Within r2SCAN, Ti_In with added H near the a-HfO2/a-In3GaZn2O8 interface (3.1 Å deep in a-In3GaZn2O8, measured from interface 1) (remark: one site in one model; not checked against measurements) is found to have a passivation reaction energy (negative if exothermic) exchanging atoms with H2 molecules (Fermi level at mid-gap of amorphous In3GaZn2O8) of -1.08 eV.
an O vacancy with added 2 H near the interface of amorphous Al2O3 on amorphous InGa3Zn2O8 (5.2 Å into the amorphous Al2O3 from interface 1) was studied in HISS (remark: one site in one model; a lower structure may be missing; the passivant doesn't stay bonded at the defect; not checked against measurements), where its passivation reaction energy (negative if exothermic) exchanging atoms with H2 molecules (Fermi level at mid-gap of amorphous InGa3Zn2O8) equals -3.43 eV.
a Si vacancy with added H near the interface of SiO2 on the polar faces of 4H-SiC (d = 3.2 Å into 4H-SiC, interface 1: SiO2/Si-face 4H-SiC(0001)) was studied in r2SCAN (remark: one site in one model; not checked against measurements), where its passivation reaction energy (negative if exothermic) exchanging atoms with H2 molecules (Fermi level at mid-gap of 4H-SiC) equals -1.84 eV.
O vacancy with 2 added H atoms near the amorphous Al2O3/amorphous In3GaZn2O8 interface (0.4 Å deep in a-In3GaZn2O8, measured from interface 1) was studied in HISS (remark: one site in one model; a lower structure may be missing; the passivant doesn't stay bonded at the defect; not checked against measurements), where its passivation reaction energy (negative if exothermic) exchanging atoms with H2 molecules (Fermi level at mid-gap of amorphous In3GaZn2O8) equals -3.44 eV.
Within HSE06, O vacancy with 2 added H atoms near the amorphous HfO2/amorphous InGaZnO4 interface (0.8 Å deep in a-InGaZnO4, measured from interface 1) (remark: one site in one model; a nearby site is lower; a lower state of another sort isn't counted; includes a wider rearrangement of the stack; a lower structure may be missing; the passivant doesn't stay bonded at the defect; not checked against measurements) is found to have a passivation reaction energy (negative if exothermic) exchanging atoms with H2 molecules (Fermi level at mid-gap of amorphous InGaZnO4) of -3.68 eV.
oxygen-vacancy–hydrogen complex near the interface of an amorphous HfO2 film on amorphous In2O3 (0.6 Å deep in a-In2O3, measured from interface 1) was studied in r2SCAN (remark: one site in one model; a lower structure may be missing; the passivant doesn't stay bonded at the defect; includes a wider rearrangement of the stack; not checked against measurements), where its passivation reaction energy (negative if exothermic) exchanging atoms with H2 molecules (Fermi level at mid-gap of amorphous In2O3) equals -1.71 eV.
Within HISS, an O dangling bond (back-bonded to two Hf atoms) with added H near the amorphous HfO2/monolayer WSe2 interface (1.0 Å deep in a-HfO2, measured from interface 2) (remark: one site in one model; a lower structure may be missing; not checked against measurements) is found to have a passivation reaction energy (negative if exothermic) exchanging atoms with H2 molecules (Fermi level at mid-gap of monolayer WSe2) of -0.95 eV.
Within r2SCAN, an N dangling bond (backed by three Si) with added H near the interface of Si3N4 on Si(111) (5.1 Å deep in a-Si3N4, measured from interface 1) (remark: one site in one model; a lower structure may be missing; not checked against measurements) is found to have a passivation reaction energy (negative if exothermic) exchanging atoms with H2 molecules (Fermi level at mid-gap of Si) of -0.46 eV.
Within r2SCAN, an O-vacancy defect with 2 added H near the interface of amorphous SiO2 on amorphous InGaZnO4, model 2 (0.4 Å deep in a-SiO2, measured from interface 1) (remark: one site in one model; includes a wider rearrangement of the stack; not checked against measurements) is found to have a passivation reaction energy (negative if exothermic) exchanging atoms with H2 molecules (Fermi level at mid-gap of amorphous InGaZnO4) of -2.55 eV.
substitutional W at the In site with added H near the interface between amorphous Al2O3 and bixbyite In2O3(001) (6.6 Å away from interface 1, within the bixbyite In2O3) was studied in HSE06 (remark: one site in one model; the passivant doesn't stay bonded at the defect; an unsure charge correction; not checked against measurements), where its passivation reaction energy (negative if exothermic) exchanging atoms with H2 molecules (Fermi level at mid-gap of bixbyite In2O3) equals -1.22 eV.
Sn_Zn with added H near the a-Al2O3/a-InGaZn4O7 interface (0.3 Å deep in a-InGaZn4O7, measured from interface 1) was studied in HSE06 (remark: one site in one model; its depth differs with its charge; not checked against measurements), where its passivation reaction energy (negative if exothermic) exchanging atoms with H2 molecules (Fermi level at mid-gap of amorphous InGaZn4O7) equals -1.32 eV.
W_Ga with added H near the a-HfO2/a-InGa3Zn2O8 interface (1.5 Å deep in a-InGa3Zn2O8, measured from interface 1) was studied in r2SCAN (remark: one site in one model; includes a wider rearrangement of the stack; not checked against measurements), where its passivation reaction energy (negative if exothermic) exchanging atoms with H2 molecules (Fermi level at mid-gap of amorphous InGa3Zn2O8) equals -2.59 eV.
an O vacancy with added H near the interface of amorphous Al2O3 on amorphous InGaZnO4 (0.2 Å into the amorphous InGaZnO4 from interface 1) was studied in HSE06 (remark: one site in one model; a lower structure may be missing; the passivant doesn't stay bonded at the defect; its depth differs with its charge; not checked against measurements), where its passivation reaction energy (negative if exothermic) exchanging atoms with H2 molecules (Fermi level at mid-gap of amorphous InGaZnO4) equals -1.81 eV.
N on Si's site with added H near the interface of HfO2/SiO2 on Si0.75Ge0.25(001) strained to Si (2.7 Å below interface 1 on the Si0.75Ge0.25 side, top SiO2/Si0.75Ge0.25(001) interface) was studied in HSE06 (remark: one site in one model; not checked against measurements), where its passivation reaction energy (negative if exothermic) exchanging atoms with H2 molecules (Fermi level at mid-gap of Si0.75Ge0.25) equals -0.84 eV.
Within r2SCAN, an O dangling bond (backed by one Ge) with added H near the interface of GeO2 on Ge(001) (model 2) (4.3 Å deep in a-GeO2, measured from interface 2) (remark: one site in one model; a lower structure may be missing; includes a wider rearrangement of the stack; not checked against measurements) is found to have a passivation reaction energy (negative if exothermic) exchanging atoms with H2 molecules (Fermi level at mid-gap of Ge) of -1.60 eV.